Simulation summary

* first transition structure for solution-phase (water) oxidation of the Ge–S linkage of GeH2(OH)–SGeH3, a cluster model of GeS2, by H2O2, 3 further explicit waters, etchant at 1 mol/L, multistep oxidation; at this point: S-O forms and O-O breaks: B3LYP-D4/C-PCM internuclear distance of the scissile Ge–S bond to the leaving group 2.290 angstrom, magnitude of the imaginary vibrational frequency 447 cm^-1